Calculated properties

| Crystal | Space group | System | expt. | Functional | Remark | Surface energy per unit area [J m⁻²] |
|---|---|---|---|---|---|---|
| (11-20)-oriented Ge1 H1 In1 Sr1 surface | P3m1 | - | - | r2SCAN+rVV10 | - | 0.92 |
| (10-11)-oriented Mo6 S8 Sb1 surface | R-3 | - | - | r2SCAN meta-GGA | - | 0.44 |
| (111)-oriented Nb2 Tc1 W1 surface | Fm-3m | - | - | r2SCAN+rVV10 | - | 3.52 |
| KHf3Sb2 | P4/mmm | (001) surface, another cut | - | r2SCAN+rVV10 | - | 0.74 |
| Ba2La2Rh7 | P-3m1 | (0001) surface | - | GGA-PBE | - | 0.16 |
| (211)-oriented CsCl-type CaPd surface | - | - | - | GGA-PBE | - | 0.79 |
| (001)-oriented Ge1 Hf1 Se1 surface | P4/nmm | - | - | r2SCAN+rVV10 | - | 0.49 |
| scheelite-type HfSiO4 | I41/a | (001) surface | - | r2SCAN+rVV10 | - | 1.44 |
| (211)-oriented Pd2 Si1 Y1 surface | Pnma | - | - | r2SCAN meta-GGA | - | 1.43 |
| (10-12)-oriented Cs1 Pt1 Sb1 surface | P6$_{3}$/mmc | - | - | GGA-PBE | - | 0.29 |
| (211)-oriented Ge4 Ir4 K3 surface | I-43m | - | - | r2SCAN+rVV10 | - | 1.03 |
| BaNd2CuO5 | P4/mbm | (201) surface | - | r2SCAN meta-GGA | - | 1.23 |
| (001)-oriented thallium lead triiodide surface | Cmcm | - | - | r2SCAN+rVV10 | - | 0.22 |
| (331)-oriented half-Heusler MgPdSb surface | - | - | - | r2SCAN+rVV10 | - | 1.14 |
| (001)-oriented Os1 Si1 Y1 surface | P4/nmm | - | - | r2SCAN meta-GGA | - | 0.78 |
| (111)-oriented B2 Os2 Rh1 Y1 surface | Cmmm | - | - | r2SCAN meta-GGA | - | 2.45 |
| CaAcTeI3 | P21/m | (102) surface | - | r2SCAN+rVV10 | perhaps lowered by a distortion | 0.22 |
| (210)-oriented As4 Ta5 surface | I4/m | - | - | r2SCAN meta-GGA | - | 1.35 |
| (001)-oriented thorium oxide sulfide surface | P4/nmm | - | - | r2SCAN+D4 | - | 0.71 |
| (2-1-11)-oriented As12 Sc1 Ti10 surface | P31m | - | - | r2SCAN meta-GGA | perhaps lowered by a distortion | 1.19 |
| (001)-oriented Cs1 P2 W2 surface | I4/mmm | different surface termination | - | GGA-PBE | - | 0.72 |
| (100)-oriented B2 PdBe surface | - | - | - | r2SCAN meta-GGA | - | 1.86 |
| (100)-oriented thorium ditelluride surface | Pnma | - | - | r2SCAN+rVV10 | - | 0.55 |
| CsPt | P63/mmc | (11-20) surface | - | GGA-PBE | perhaps lowered by a distortion | 0.27 |
| (331)-oriented Ag2 Sc1 Y1 surface | Fm-3m | - | - | GGA-PBE | - | 1.12 |
| PbTi2SnO6 | R3 | (0001) surface | - | r2SCAN+rVV10 | - | 0.23 |
| (100)-oriented rocksalt tantalum monocarbide surface | - | - | TaC (phase not stated): mean surface energy 1.29 J/m² (1373 K) | r2SCAN+rVV10 | - | 2.02 |
| (2-1-16)-oriented Co1 O3 Rh1 surface | R-3 | non-spin-polarized | - | r2SCAN meta-GGA | - | 2.15 |
| La3Tl5 | Cmcm | (111) surface | - | r2SCAN meta-GGA | - | 0.74 |
| (101)-oriented thallium trichloride surface | Pnnm | - | - | r2SCAN+rVV10 | - | 0.25 |
| (100)-oriented Rh3 Te2 surface | Cmcm | - | - | r2SCAN meta-GGA | - | 0.83 |
| Ca5HO4 | I4/m | (001) surface | - | r2SCAN+rVV10 | - | 0.51 |